Calculated properties

1. platinum (space group Fm-3m, #225), decohesion at a (111) layer of ruthenium atoms substituting for platinum, Γ_Ru = 3.72 nm⁻² (1 per 4 primitive 2D cells), cell charge q = 0, cleaved between atomic planes spaced by 2.27 Å: r²SCAN+rVV10 on r²SCAN geometries (remark: not checked against measurements) change in unrelaxed cleavage energy per Ru atom with respect to the pristine crystal 0.62 eV, maximum traction under rigid separation (estimated at the r2SCAN peak-traction opening) 32.6 GPa, relative change in cohesive strength vs. the pure crystal (estimated at the r2SCAN peak-stress separation) 9.2 %